Formula & Space group & System & Method & Remark & log10 of the equilibrium association constant K = [XY]/([X][Y]) in dilute solution at 100 °C (pair and free-solute concentrations per host atom) & log10 of the equilibrium association constant K = [XY]/([X][Y]) in dilute solution at 400 °C (pair and free-solute concentrations per host atom) \\
\hline
NiAl & Pm-3m & Mn-O pair (Mn on Al's site and O off-centre on a vacant Ni site), CsCl type structure, 108-site supercell & r²SCAN & not checked against measurements; may include binding to the vacancy beside O; only an order of magnitude, with no vibrational entropy & 3.0 & 2.1 \\